crystal & symmetry & case & functional & remark & result \\
\hline
In4B2As5Sb & P3m1 & - & BEEF-vdW & without LO-TO splitting & top optical phonon 600 cm-1 \\
Rh4NiSi2 & R-3m & - & MACE-MPA-0 (machine-learned potential) & - & energy of formation -0.61 eV/atom \\
InMg₂O₆Sb & R3 & -1% uniaxial strain parallel to [0001] & HSE & - & volume 11.1 Å³/atom \\
Cr₆V₇ & R3̄m & +4.5% biaxial strain in (0001), no Poisson relaxation & GGA-PBEsol & - & energy relative to the unstrained cell 72.32 meV/atom; mean in-plane stress, positive in tension 19.08 GPa \\